According to RPBE on r2SCAN+rVV10 geometries, a ferroelectric Pca2_1 Hf$_{0.5}$Zr$_{0.5}$O$_{2}$(111) film sandwiched between Ru(0001) electrodes under short-circuit conditions (6 cation planes thick, ordered alloy, hcp Ru strained to fit the film, abrupt single-domain model, polarization counted from cubic fluorite, with Al in place of all the outermost cations and 1/2 O removed for each outermost cation at its top interface) (remark: not checked against measurements) has a difference between the polarities in the two interfaces' mean electron barrier (polarized up minus down) of -0.13 eV and an energy difference between the polarities (polarized up minus down) of 0.09 J/m².

According to PBEsol on r2SCAN+rVV10 geometries, a ferroelectric Pca2_1 Hf$_{0.5}$Zr$_{0.5}$O$_{2}$(001) film sandwiched between Mo(110) electrodes under short-circuit conditions (8 cation planes thick, ordered alloy, bcc Mo strained to fit the film, abrupt single-domain model, polarization counted from cubic fluorite, with W in place of all the outermost cations and 1 O added for each outermost cation at its top interface) (remark: not checked against measurements) has a difference between the polarities in the two interfaces' mean electron barrier (polarized up minus down) of -0.29 eV and an energy difference between the polarities (polarized up minus down) of -0.44 J/m².

At the r2SCAN+rVV10 level, a ferroelectric Pca2_1 Hf$_{0.5}$Zr$_{0.5}$O$_{2}$(001) film sandwiched between W(110) electrodes under short-circuit conditions (8 cation planes thick, ordered alloy, bcc W strained to fit the film, abrupt single-domain model, polarization counted from cubic fluorite, with 1 O added for each outermost cation at its top interface) (remark: not checked against measurements) shows a difference between the polarities in the two interfaces' mean electron barrier (polarized up minus down) of -0.57 eV, an energy difference between the polarities (polarized up minus down) of -0.05 J/m² and a voltage on the top electrode that makes both polarities equally stable (to first order) of 0.05 V.

According to r2SCAN+rVV10, a shorted MIM capacitor with a wurtzite Al$_{0.67}$Sc$_{0.33}$N(0001) dielectric and Pt(111) electrodes (8 cation planes thick, ordered alloy with zigzag chains of the rarer cation, fcc Pt strained to fit the film, abrupt single-domain model, with 1/3 N added for each outermost cation at its top interface) (remark: not checked against measurements) has a difference between the polarities in the two interfaces' mean electron barrier (polarized up minus down) of -0.20 eV, an energy difference between the polarities (polarized up minus down) of -0.39 J/m² and a voltage on the top electrode that makes both polarities equally stable (to first order) of 0.18 V.